With rVV10, we obtain for Al_Mg in MgBrAt in C2/m (1 out of 12) a total magnetization of the cell of 1 Bohr magnetons and a maximum atom-resolved spin moment of 0.378 Bohr magnetons.
With PBE0, we obtain for Se_Sb in CsSnSb in P3m1 (1 out of 9) (remark: doubtful) a total magnetization of the cell of 1 Bohr magnetons.
With DFT-r2SCAN, we obtain for Nb substituting for Mg in MgC2 in P42/mnm (1 in 16) a total magnetization of the cell of 1 Bohr magnetons.
With DFT-r2SCAN, we obtain for a neutral V-on-Ni antisite in V2NiAu in P4/mmm (32-atom cell) (remark: doubtful) a total magnetization of the cell of 6.088 Bohr magnetons.
Calculations on neutral V_H (site 2 of 2) in BaH₄P₂O₈ in Pccn (60 atoms per supercell) with r²SCAN+D3(BJ)-ATM (remark: doubtful: the cell isn't fully relaxed) yield a total magnetization of the cell of 1 Bohr magnetons and a maximum atom-resolved spin moment of 0.498 Bohr magnetons.
Calculations on Cl substituting for F in HfVF6 in Fm-3m (16.7% Cl) with mTASK yield a total magnetization of the cell of 3 Bohr magnetons and a maximum atom-resolved spin moment of 2.834 Bohr magnetons.
Calculations on Cu substituting for Zn in NaZnSeH in R-3m (1 in 8) with DFT (LDA) (remark: doubtful: the moment doesn't fit the electron count, so bands are partly filled on this k-mesh) yield a total magnetization of the cell of 0.883 Bohr magnetons and a maximum atom-resolved spin moment of 0.249 Bohr magnetons.
Calculations on Co_Ni in BaNiO₃ in P6₃mc (1 out of 6) with vdW-DF2 yield a total magnetization of the cell of 1 Bohr magnetons and a maximum atom-resolved spin moment of 0.614 Bohr magnetons.